DFT results

When In8Al2P8BiSb in Pm (-2% biaxial strain in the (010) plane) is calculated with HSE12s, the calculated minimum direct band gap is 0.602 eV.

When Ba4Sr3MgSi4 in Pm is calculated with evGW0@r2SCAN, the calculated minimum direct band gap is 0.311 eV.

We ran HSE06+D3 on Ge20H46N2O2Zn2 in P-1 and found that its calculated minimum direct band gap is 3.884 eV.

We ran HSE06+D3(BJ) on C10H10Cl2CdN6O2 in P-1 and found that its calculated minimum direct band gap is 3.867 eV.